Simulation summary

Calculations on N on O's site next to Sn on In's site in bixbyite In2O3 (space group Ia-3) (charge 0, on the In site with 6 O at 2.18 Å) with DFT-r2SCAN yield a Bader effective charge of an individual In atom at a distance of 3.5 Å from the defect center of 1.93 e, a Bader effective charge of an individual O atom at a distance of 3.5 Å from the defect center of -1.28 e, a Bader effective charge of an individual O atom at a distance of 3.6 Å from the defect center of -1.29 e, a Bader effective charge of an individual O atom at a distance of 3.7 Å from the defect center of -1.29 e and a Bader effective charge of an individual In atom at a distance of 4.2 Å from the defect center of 1.93 e.
With DFT-r2SCAN, we obtain for In_Ta substitutional defect in amorphous Ta₂N (site average) (remark: a learned potential made the glass) a q_Bader(In) of 0.19 e, an In Bader volume of 18.2 Å^3, a magnetic moment per In atom of 0.0 μ_B and a first-neighbour distance of the In atom of 2.42 Å.
Calculations on one In atom on a free-standing 1H-WSe₂ sheet with an O impurity on one Se site of the upper surface (initial adsorption site, atom arriving from below) with r²SCAN+rVV10 yield a q_Bader(In) of 0.66 e and a minimum In–Se distance of 2.96 Å.
Calculations on one In atom replacing one Si atom at the (0001)-plane stacking fault SF(4,1) in SiC (space group No. 186) (4H stacking, Zhdanov indices ordered towards the Si face, total charge -1 e) with r²SCAN (VASP) yield a net atomic charge of In from Bader analysis, site nearest the fault plane of 1.2 e, a minimum In–C separation for the site nearest the fault plane of 2.119 Å, an off-center displacement of In at the site closest to the fault plane of 0.00 Å, a Bader charge of In far from the fault of 1.2 e, a minimum In–C distance far from the fault plane of 2.121 Å and an In off-site displacement (far from the fault plane) of 0.00 Å.
With DFT-r2SCAN, we obtain for O on P's site next to a vacancy of In in zinc-blende InP (space group F-43m) (charge -2, atom: In with 1 O at 2.17 Å and 3 P at 2.58 Å, 2.2 Å from the defect) a ground-state q_Bader(In) of 1.03 e and a Bader charge difference Δq of In (defective minus pristine crystal) of 0.21 e.
Calculations on an In atom (bonded to Ni of the surface) of reacted InCl3 (split into In (on Ni) and 3 × Cl (on Si)) on clean NiSi(010) slab (Miller indices referred to the Pnma cell with b shortest) (surface concentration Γ = 0.89 nm⁻²) with r²SCAN on r²SCAN+rVV10 geometries (remark: the thin slab distorts; the surface is metastable, as it has a lower form; other products may be lower) yield a Bader atomic charge q(In) in the electronic ground state of 0.66 e, a final-state Bader charge of In, including the core-hole charge of 0.80 e and a Bader electrons gained by the adsorbate upon core-hole creation (overestimates the charge transfer) of 0.85.
Calculations on an extra In atom in porous OSG (SiCOH) with CH3:Si = 2:3 (charge +2 e, most stable site in each amorphous cell, cell-averaged) with DFT-r2SCAN (remark: the glass is a bond-switching model) yield a q_Bader(In) of 1.46 e and a total magnetization of 1 μ_B.
Calculations on a vacancy of O in InGaZnO4 (space group P2/m) (Ga and Zn ordered in rows, charge +2, on the O site with 1 Ga at 1.94 Å and 3 In at 2.21 to 2.23 Å, atom: In with 5 O at 2.10 to 2.21 Å, 2.4 Å from the defect) with DFT-r2SCAN yield a ground-state q_Bader(In) of 1.87 e and a Bader charge difference Δq of In (defective minus pristine crystal) of -0.07 e.
With DFT-r2SCAN, we obtain for In replacing Ru at the coherent twin interface with (10-12) twin plane in Ru (space group No. 194) a Bader charge of In on the tighter site in the fault plane of 0.53 e, a shortest In–neighbor bond length on the tighter site in the fault plane of 2.611 Å, a Bader charge of In far from the fault of 0.58 e, a distance between In and its closest neighboring atom, far from the fault of 2.72 Å and a relaxation volume at a bulk-like site far from the fault plane of 5.7 Å^3.
With r²SCAN+rVV10, we obtain for In/InSe monolayer with one upper-face Se monovacancy (one In atom, no substrate) (initial adsorption site, atom arriving from below) a q_Bader(In) of 0.66 e, a Hirshfeld spin population of In, N↑ − N↓ of 0.00 μ_B, a total magnetization of 1 μ_B and a minimum In–Se distance of 3.01 Å.
With DFT-r2SCAN, we obtain for In_Cu at the ISF on the (111) plane in Cu (space group No. 225) a net atomic charge of In from Bader analysis, site nearest the fault plane of 0.42 e, a distance between indium and its closest atom, for In on the site nearest the fault plane of 2.603 Å, a Bader charge of In far from the fault of 0.42 e, a distance between In and its closest neighboring atom, far from the fault of 2.603 Å and a relaxation volume at a bulk-like site far from the fault plane of 9.8 Å^3.
With r²SCAN+rVV10, we obtain for one In atom on free-standing graphene with a six-atom hole (one ring) whose 6 rim atoms each carry one F (where it lands) a q_Bader(In) of 0.74 e, a Hirshfeld spin population of In, N↑ − N↓ of 0.00 μ_B, a total magnetization of 0 μ_B and a minimum In–C distance of 2.67 Å.
Calculations on a single In impurity in organosilicate low-k glass (SiCOH) with one methyl group for each three Si (defect charge +1, ensemble average over cells) with DFT-r2SCAN (remark: the glass is a bond-switching model) yield a Bader charge on the indium (In) atom before migration of 0.90 e, a total magnetic moment in the initial state of migration of 0 μ_B, a NN distance of In (initial state, IS, of the migration path) of 2.61 Å and a host strain energy at the start of the migration path of 0.30 eV.
Calculations on an In atom (in C2H6InO3; bonded to 2 O and C, and to 2 O of the surface) of the adsorbed product of the step O-InMe2* + O3 → O-InMe(OOOMe)* (earlier: InMe3 binds at O-H and loses Me as CH4) on α-cristobalite SiO₂ (101) with silanol number αOH = 4.9 nm⁻² (single silanols) (surface concentration Γ = 0.61 nm⁻²) with r²SCAN on r²SCAN+rVV10 geometries (remark: the product may have lower forms) yield a Bader atomic charge q(In) in the electronic ground state of 1.67 e, a final-state Bader charge of In, including the core-hole charge of 2.10 e and a Bader electrons gained by the adsorbate upon core-hole creation (overestimates the charge transfer) of 0.20.
With r²SCAN (VASP), we obtain for In_Ge at the ISF on the (111) plane in Ge (space group No. 227) (charge state -1) a net atomic charge of In from Bader analysis, site nearest the fault plane of 0.4 e, a minimum In–Ge separation for the site nearest the fault plane of 2.568 Å, an off-center displacement of In at the site closest to the fault plane of 0.01 Å, a Bader charge of In far from the fault of 0.4 e, a minimum In–Ge distance far from the fault plane of 2.559 Å and an In off-site displacement (far from the fault plane) of 0.00 Å.
Calculations on In_Al at the (11-20) prismatic stacking fault in AlN (space group No. 186) (displacement vector 1/2[1-101], charge state 0) with DFT-r2SCAN yield a net atomic charge of In from Bader analysis, site nearest the fault plane of 1.54 e, a distance between indium and its closest atom, for In on the site nearest the fault plane of 2.052 Å, a Bader charge of In far from the fault of 1.56 e, a distance between In and its closest neighboring atom, far from the fault of 2.093 Å and a relaxation volume at a bulk-like site far from the fault plane of 9.0 Å^3.
Calculations on one In atom on free-standing pristine monolayer 1T-ZrS2 (where it lands) with r²SCAN+rVV10 yield a q_Bader(In) of 0.75 e and a minimum In–S distance of 2.85 Å.
With r²SCAN+rVV10, we obtain for one In atom on free-standing monolayer h-BN with a single B vacancy, at 2% biaxial tension (where it lands) a q_Bader(In) of 1.58 e, a Hirshfeld spin population of In, N↑ − N↓ of 0.00 μ_B, a total magnetization of 0 μ_B and a minimum In–N distance of 1.97 Å.
Calculations on In interstitial in a-Si₂N₂O (charge +1 e, most stable site in each amorphous cell, cell-averaged) with DFT-r2SCAN (remark: a learned potential made the glass) yield a q_Bader(In) of 0.85 e and a total magnetization of 0 μ_B.
With r²SCAN on r²SCAN+rVV10 geometries, we obtain for an In atom (in C2H6In; bonded to 2 C, and to Cl of the surface) of reacted InMe3 (split into C2H6ClIn (with Cl from the slab, with no bond to the surface) and CH3 (on Si)) on Si(111), with one Cl on each top Si atom (coverage 0.87 per nm²) (remark: other products may be lower) a Bader atomic charge q(In) in the electronic ground state of 1.29 e, a final-state Bader charge of In, including the core-hole charge of 1.67 e and a Bader electrons gained by the adsorbate upon core-hole creation (overestimates the charge transfer) of 0.26.
Calculations on an extra In atom in amorphous Si3N4 (charge +1, mean over cells' lowest sites) with DFT-r2SCAN (remark: a learned potential made the glass; the guest binds to a flaw of the glass in some cells) yield a q_Bader(In) of 0.90 e and a total magnetization of 0 μ_B.
With r²SCAN+rVV10, we obtain for one In atom on free-standing monolayer 1T-PtSe2 with one Se vacancy in the upper face (where it lands from above) a q_Bader(In) of 0.55 e, a Hirshfeld spin population of In, N↑ − N↓ of 0.04 μ_B, a total magnetization of 1 μ_B and a minimum In–Pt distance of 2.96 Å.
Calculations on an In atom (bonded to 2 C and Cl) of gaseous chlorodimethylindium (InMe2Cl) (free molecule) with r²SCAN on r²SCAN+rVV10 geometries yield a Bader atomic charge q(In) in the electronic ground state of 1.27 e and a final-state Bader charge of In, including the core-hole charge of 1.65 e.
Calculations on single In atom on freestanding 1H-MoTe₂ monolayer with one Te vacancy in the top Te layer (relaxed adsorption geometry, approach from above) with r²SCAN+rVV10 yield a q_Bader(In) of 0.29 e, a Hirshfeld spin population of In, N↑ − N↓ of 0.71 μ_B, a total magnetization of 3 μ_B and a minimum In–Mo distance of 2.94 Å.